Computed values

| Crystal | System | Method | Remark | Initial-state O 1s core-level shift (CLS) from the mean O binding energy in the defect-free film [eV] | Initial-state O 1s core-level shift (CLS) from the same atom's binding energy in the pristine structure [eV] |
|---|---|---|---|---|---|
| amorphous InGaZnO4 of low density (5.53 g/cm³) | O atom (neighbours Ga at 1.86 Å (which has 5 O), Zn at 2.08 Å (5 O), In at 2.25 Å (5 O); 3.36 Å from the defect) at an O vacancy holding one H (charge -1; as H on metal; the missing O was bonded to 3 In and 1 Ga; nearest metals Zn at 1.4 Å, In at 1.8 Å, In at 2.3 Å, Ga at 3.0 Å and Ga at 3.5 Å) | DFT-r2SCAN | not checked against measurements; a learned potential made the glass; metals trap two of the electrons, and in HSE06 such forms are almost never as stable as charge +1; includes a lasting rearrangement of the glass; without the cell's charged background, about 0.2 eV higher per unit of positive charge; with the core hole its sign may differ | -1.00 | -0.99 |